Calculated properties

Zn2STe in Cm, neutral Zn vacancy (site 5 of 6), 36-atom cell, from the pure elements | SevenNet-0+D3(BJ) (machine-learned potential) | E_f: 2.33 eV
Ga₄BAs₃Sb₂ in R3m, neutral antisite boron on the gallium sublattice (B_Ga) (site 1 of 4), 40-atom cell, from the pure elements | MACE-MPA-0 (machine-learned potential) | E_f: 1.82 eV
KBiSSe in R3m, neutral Se vacancy, 28-atom cell, from the pure elements | BLYP (remark: doubtful: it includes the strain energy of another functional's geometry) | E_f: 2.20 eV
titanium tantalum nitride (Ti₃TaN) in Pm3̄m, neutral nitrogen monovacancy (V_N), 40-atom cell, from the pure elements | r2SCAN | E_f: 4.47 eV
WCo₂Ni intermetallic in P4/mmm, neutral cobalt monovacancy (V_Co), 32-atom cell, from the pure elements | r2SCAN | E_f: 1.83 eV
VPt₂Se₄Te₂ in C2/m, neutral antisite vanadium on the tellurium sublattice, 27-atom cell, from the pure elements | r2SCAN+D3(BJ)-ATM (remark: doubtful: it includes the strain energy of another functional's geometry) | E_f: 0.92 eV
zinc titanium nitride (ZnTiN₂) in I4̄2d, neutral antisite zinc on the titanium sublattice (Zn_Ti), 40-atom cell, from the pure elements | PBEsol | E_f: 6.60 eV
ordered Ta₀.₁₂₅Nb₀.₈₇₅ in I4/mmm, neutral niobium monovacancy (V_Nb) (site 1 of 3), 32-atom cell, Ta-rich | r2SCAN | E_f: 3.05 eV